Crystal	Symmetry	Case	Functional	Remark	Result
B2NP	R3m	-	DFT (PBE)	-	hole mass (harmonic mean over directions) 0.298 m_e
W2Mo2S7Se	-	sheet, +0.5% biaxial strain in its plane	DFT (PBE)	doubtful	hole mass (harmonic mean over directions) 2.879 m_e
ordered Sn0.25Ge0.5Si0.25O2	P3m1	-	AM05	-	hole mass (harmonic mean over directions) 2.400 m_e
hexagonal lanthanum oxide	P-3m1	(11-20) in-plane biaxial strain of -1.5%	r2SCAN meta-GGA	doubtful	hole mass (harmonic mean over directions) 1.500 m_e
Li6MgF8	Fm-3m	(110) in-plane biaxial strain of +2%	GLLB-SC	doubtful	hole mass (harmonic mean over directions) 1.181 m_e
ordered Cd0.6Zn0.4S0.6Se0.4	R3m	uniaxially strained by -4.5% along [1-100]	DFT-LDA	-	hole mass (harmonic mean over directions) 0.245 m_e
In2AlP2As	P3m1	-	PBEsol+D3(BJ)	-	hole mass (harmonic mean over directions) 0.164 m_e
GeBi2Sb2Te7	P3m1	-	DFT-LDA	doubtful: the gap is so narrow that the bands may be inverted	hole mass (harmonic mean over directions) 0.049 m_e
ordered W0.5Mo0.5S0.75Se1.25	P3m1	(0001) in-plane biaxial strain of -3%, no out-of-plane cell relaxation	DFT-LDA	-	hole mass (harmonic mean over directions) 1.163 m_e
ordered Ga0.8Al0.2P	R3m	under +6.75% shear between [11-20] and [1-100]	r2SCAN meta-GGA	-	hole mass (harmonic mean over directions) 0.260 m_e; energy relative to the unstrained cell 17.77 meV/atom; shear stress 4.138 GPa
ordered Cd0.5Mg0.5S0.5Se0.5	P3m1	uniaxially strained by +1% along [1-100]	PBE+D4	-	hole mass (harmonic mean over directions) 0.412 m_e
Na2PtH4	I4/mmm	(100) in-plane biaxial strain of -3%	DFT (PBE)	doubtful	hole mass (harmonic mean over directions) 1.996 m_e
SrHfO3	R3m	-	WC	doubtful	hole mass (harmonic mean over directions) 1.209 m_e
BaAl2HfO6	Imm2	-	DFT (PBE)	-	hole mass (harmonic mean over directions) 1.186 m_e
Cu4ClI3	Cm	at 0.5 GPa	vdW-DF	-	hole mass (harmonic mean over directions) 0.737 m_e
InGaO3	R-3	-	DFT (PBEsol)	-	hole mass (harmonic mean over directions) 1.835 m_e